First-principles data

Ba-Mg-Al compound Ba6MgAl2 [Immm]
functional: r²SCAN
plasma frequency: 1.32 eV
rms Fermi velocity: 2.14 ×10⁵ m/s
resistivity times mean free path: 65.0 ×10⁻¹⁶ Ω m²
lowest plasma frequency: 1.11 eV
highest plasma frequency: 1.48 eV
resistivity times mean free path along best axis: 52.8 ×10⁻¹⁶ Ω m²

Rh-Pd-Zn compound RhPd4Zn5 [P4/mmm]
functional: r²SCAN
bulk modulus: 168 GPa

RbSrI2Br [P4/mmm]
functional: HSE06
computed least direct gap: 4.74 eV
computed band gap with spin-orbit coupling: 4.26 eV
computed least direct gap with spin-orbit coupling: 4.40 eV

SmOBr [P4/nmm]
functional: r2SCAN+rVV10 shifted to the HSE06 gap
refractive index at long wavelengths: 2.03
electronic permittivity: 4.12
refractive index at 589 nm: 2.07
birefringence at long wavelengths: 0.077
birefringence at 589 nm: 0.081
Abbe number: 36